DFT results

1. MgCa2Sr2 (space group I4/mmm, #139), (110) slab, thickness t = 5.9 Å: optB88-vdW computed band gap 0.00 eV
2. Zn5SSe3Te (space group R3m, #160), (11-20) slab, thickness t = 6.0 Å: GAM (remark: doubtful: it includes the strain energy of another functional's geometry) surface formation energy 0.25 J m-2
3. Al7Ga5 (space group C2/m, #12), (100) slab, thickness t = 13.1 Å: DFT-r2SCAN surface formation energy 0.67 J m-2
4. Ag9AuSn4 (space group P1), far pair: DFT-HSE06 (remark: doubtful: it includes the strain energy of another functional's geometry) energy of the pair relative to the two isolated defects 0.000 eV
5. ScMoB2 (space group Amm2), (010) surface, 4.9 Å film: DFT-HSE06 density of states within about 0.2 eV of the Fermi energy 0.623 states/eV per atom
6. HC2N3 (space group Cmc21), neutral H vacancy, 48-atom cell: DFT-r2SCAN net spin magnetisation per cell 1 Bohr magnetons, largest local magnetic moment (spin contribution) 0.490 Bohr magnetons
7. Y2OS2 (space group P21/c, #14), (001) slab, thickness t = 10.1 Å: DFT-PBEsol surface formation energy 0.87 J m-2
8. Al4Cu2Ti3 (space group C2/m, #12): DFT-r2SCAN volume 15.0 A^3/atom
9. Cd3S2Te (space group Imm2, #44): DFT-r2SCAN formation energy from the elements -0.72 eV per atom
10. β-hafnium molybdate (space group C2/c, #15), P substituting for O (3-fold site), 1 out of 32: DFT-HSE06 computed maximum bandgap in the neighbourhood of the Fermi energy 1.910 eV, computed gap between the highest occupied and lowest unoccupied levels 1.910 eV, net spin magnetisation per cell 1 Bohr magnetons, largest local magnetic moment (spin contribution) 0.456 Bohr magnetons
11. NaAcPb2S4 (space group I4/mmm): DFT-r2SCAN lattice constant a 5.979 angstrom, cell length c 12.01 angstrom
12. PbYb (space group P4/mmm, #123), (110) slab, thickness t = 7.5 Å: DFT-r2SCAN surface formation energy 0.63 J m-2
13. Ag2S3 (space group Fdd2, #43): PET-OMat-S (machine-learned potential) (remark: doubtful: it relaxed to a cell whose proportions differ from the given one's by over 8%) volume 25.5 A^3/atom
14. CaLaNiCu (space group Amm2), (110) surface, 8.5 Å film: optPBE-vdW density of states within about 0.2 eV of the Fermi energy 0.779 states/eV per atom
15. AlRhCl6, Pt substituting for Rh in a sheet, 1 out of 4: DFT-PBEsol substitution energy 1.37 eV
16. AlFe2 (space group I41/amd, #141), (001) slab, thickness t = 22.3 Å: DFT-PBEsol work function 4.46 eV
17. Ni2PdS4 (space group I41/amd, #141), neutral S-site vacancy, 28-site supercell: DFT-HSE06 density of states within about 0.4 eV of the Fermi energy 0.281 states/eV per atom
18. TlLaI (space group P-3m1, #164), nanosheet, number of layers: 1: HSE06+D3 conduction band minimum below the vacuum level 3.52 eV
19. Al7Ni (space group Fm-3m, #225), neutral Ni-site vacancy, 64-site supercell: PBEsol+DMFT largest screened d-shell local moment in the paramagnetic phase 0.039 Bohr magnetons, largest instantaneous d-electron local moment 0.971 Bohr magnetons
20. RuTiSr2O6 (space group Fm-3m, #225), neutral Ru-site vacancy, 40-site supercell: DFT-HSE06 density of states within about 0.4 eV of the Fermi energy 0.077 states/eV per atom, spin polarisation in the vicinity of the Fermi level 98.98 %, net spin magnetisation per cell 8 Bohr magnetons, largest local magnetic moment (spin contribution) 1.785 Bohr magnetons
21. ZnCu7 (space group Fm-3m, #225), Au substituting for Zn, 1 out of 4: BLYP density of states within about 0.4 eV of the Fermi energy 0.283 states/eV per atom
22. In2Ag3Au3 (space group P3m1, #156), (11-20) slab, thickness t = 5.9 Å: DFT-r2SCAN (remark: doubtful) density of states within about 0.2 eV of the Fermi energy 0.430 states/eV per atom
23. GeS2 (space group I-42d), In substituting for Ge, 1 in 16: DFT-PBEsol substitution energy 0.93 eV
24. PtFr2H4 (space group I4/mmm, #139), neutral H-site vacancy, 28-site supercell: DD-RSH-CAM (remark: doubtful) computed maximum bandgap in the neighbourhood of the Fermi energy 2.440 eV
25. Ag2GeSSe2 (space group Cmc21, #36): DFT-r2SCAN lattice constant a 12.29 angstrom, b 7.232 angstrom, cell length c 6.595 angstrom
26. La3As2S (space group P-3m1): DFT-PBEsol bulk elastic modulus 77 GPa
27. AuBi2Te (space group R-3m), neutral Au-on-Bi antisite, 28-atom cell, from the pure elements: DFT-PBEsol (remark: doubtful: it relaxed to a cell whose proportions differ from the given one's by over 8%) E_form 0.35 eV
28. Re2SeTe3 (space group P-1, #2), nanosheet, number of layers: 1: HSE06+D3 average nearest-neighbor distance ⟨dNN⟩ 2.555 angstrom, z_max − z_min of the atomic positions 3.711 angstrom, lattice constant a 6.877 angstrom, b 7.042 angstrom
29. GaBN2 (space group P3m1, #156), (11-20) slab, thickness t = 8.6 Å: SevenNet-0 (machine-learned potential) surface formation energy 0.33 J m-2
30. Cu5Co2 (space group Immm, #71): DFT-PBEsol (remark: without LO-TO splitting) highest Γ-point phonon frequency 269 cm-1
31. AlIn5N5As (space group P3m1, #156), neutral In-site vacancy (site 4 of 5), vs. pure elements, 36 atoms/cell: DFT-PBEsol (remark: doubtful: a label or description may not fit the structure that was computed) E_form -0.74 eV
32. V2Nb4C3, thin (10-10)-oriented layer, approximately 9 Å in thickness, {11-20}-oriented in the parent hexagonal frame, tantalum in place of the outermost niobium: HISS magnetic moment 0.18 μ_B/atom